Computed values

Crystal, Symmetry, Case, Functional, Density of states within about 0.2 eV of the Fermi level [states/eV per atom]
copper beryllium selenide (CuBeSe2), I-42d, -1% uniaxial deformation along [110], EV93, 0.700